PBEsol on HSE06 geometries predicts that an iridium interstitial defect in baddeleyite-type HfO2 (charge 0, spin 1/2, about C1 symmetry, nucleus: Ir with 4 O at 2.07 to 2.47 Å and 4 Hf at 2.51 to 2.83 Å, part of the defect and with the most spin) (remark: transition-metal guests' couplings missed their lab check; this charge is never the stable one; much of the isotropic part may be the PAW potential's error; the PAW potential made test molecules' isotropic parts too large; the orbital term is left out, and may be large; the isotropic part lacks core polarization) has an isotropic ¹⁹³Ir hyperfine coupling a of 217 MHz.
PBEsol on HSE06 geometries predicts that Ir on Ti's site in rutile TiO2 in P42/mnm (charge +2, spin 3/2, about D2h symmetry, nucleus: Ir with 6 O at 1.89 to 1.94 Å, part of the defect and with the most spin) (remark: transition-metal guests' couplings missed their lab check; much of the isotropic part may be the PAW potential's error; the PAW potential made test molecules' isotropic parts too large; the orbital term is left out, and may be large; the isotropic part lacks core polarization) has an isotropic ¹⁹³Ir hyperfine coupling a of -44.5 MHz.